Cs2Mg2Zn6As5P in Fmm2 / DFT-PBEsol / formation energy referenced to the Pmm2 phases of CsMgZn3As3 and CsMgZn3P3: -1.153 meV atom⁻¹
ordered Mg0.2Cd0.8Se0.2Te0.8 in Cm, phosphorus atom occupying a tellurium lattice site (P_{Te}) (site 3 of 4), 1 in 12 / DFT-PBEsol / substitutional energy: 1.71 eV
CaPdAgSi2 in I-4m2 / DFT-PBEsol (remark: without LO-TO splitting) / maximum zone-center phonon frequency (no LO-TO splitting): 414 1/cm
TaAu5 (110) surface in P4/mmm, 8.2 Å film / DFT-r2SCAN / density of electronic states g(E) within roughly 0.2 eV on either side of the Fermi level: 0.532 states/eV per atom
Ga2TaSbO8 in Cmmm / mBJ / theoretical width of the largest electronic gap close to E_F: 3.453 eV / theoretical E_LUMO − E_HOMO: 3.453 eV
AgCu2PS4 in Pmn21, gold atom occupying a silver lattice site (Au_{Ag}), 1 in 4 / vdW-DF3-opt1 / theoretical width of the largest electronic gap close to E_F: 0.907 eV / theoretical E_LUMO − E_HOMO: 0.907 eV
MgScZr, (100)-oriented film, about 8 Å thick, with Al for the outermost Mg / DFT-r2SCAN / WF: 3.34 eV
MnFeS2 in P-4m2, 2D sheet, 2 layers / HSE06+D3(BJ) / magnetic moment per atom: 1.75 μ_B/atom
BeCN2, (100)-oriented film, about 9 Å thick (on the ordered crystal's own axes) / sX-LDA / theoretical bandgap: 4.89 eV
Sr2Cu (101) surface in I4/mcm, 10.3 Å film / DFT-PBEsol / density of electronic states g(E) within roughly 0.2 eV on either side of the Fermi level: 0.825 states/eV per atom
ScAg3Zn2 in P63/mmc / SevenNet-0 (machine-learned potential) / formation energy: -0.20 eV/atom
FeNiZn2 (110) surface in P4/mmm, 7.4 Å film / DFT-PBEsol / density of electronic states g(E) within roughly 0.2 eV on either side of the Fermi level: 0.588 states/eV per atom / near-E_F spin polarization: -32.73 % / largest atomic spin magnetic moment: 2.508 Bohr magnetons
CaV2O6 in C2/m, tungsten atom occupying a vanadium lattice site (W_{V}), 1 in 6 / PBEsol+U / cell spin magnetic moment: 1.001 Bohr magnetons / largest atomic spin magnetic moment: 0.517 Bohr magnetons
Ag4Zn3 in P6/mmm, gold atom occupying a silver lattice site (Au_{Ag}) (14-fold site), 6.25% Au / vdW-DF-C09 (remark: doubtful: the cells may differ in a second way, such as a distortion that only some of them made, so their differences needn't come from the stated change) / density of electronic states g(E) within roughly 0.4 eV on either side of the Fermi level: 0.302 states/eV per atom
Ta4WC2N3 in P3m1, neutral Ta vacancy (site 2 of 4), 40-atom cell, from the pure elements / DFT-PBEsol / formation energy: 4.38 eV
Ga2Al3N2P3 in P1, neutral vacant gallium site (Vac_{Ga}) (next to 3 N and 1 P), 30-atom cell / DFT-r2SCAN (remark: doubtful: the moment doesn't fit the electron count, so bands are partly filled on this k-mesh) / theoretical width of the largest electronic gap close to E_F: 0.761 eV / theoretical E_LUMO − E_HOMO: 0.000 eV